Calculated properties

At the HSE06 on r2SCAN geometries level, an O atom (bonded to 2 Ga and 2 Zn; to 2 Ga and 1 Zn without the defect; 2.53 Å from the defect) at interstitial H (charge -1; as H on metal; nearest metals Ga at 1.7 Å, In at 2.0 Å, In at 2.4 Å, In at 3.2 Å and Ga at 3.4 Å) in underdense amorphous InGaZnO₄ of density 4.75 g/cm³ (remark: such values missed their lab check; a learned potential made the glass; usually not the lowest form at this charge) shows an electric quadrupole coupling constant C_Q of the O-17 nucleus of 3.38 MHz. At the ωB97M-V//r2SCAN+rVV10 with a CCSD(T) cluster correction level, the reaction O-GaEt2* + H2O + H2O → O-GaEt(OH)* + C2H6 + H2O (co-reactant's ligand exchange; following O-H* + GaEt3 → O-GaEt2* + C2H6; the grafted Ga is bonded to one O and one OH of the surface) on α-cristobalite SiO2(101) with 4.9 single silanols per nm² (1.63 nm² cell) (remark: r2SCAN+rVV10 missed its lab check on barriers) shows a surface reaction barrier from the adsorbed reactant, E_act of 1.32 eV, a relative energy of the transition state (zero = separated reactants) of -0.08 eV and a ΔE‡_rev (adsorbed products) of 0.94 eV.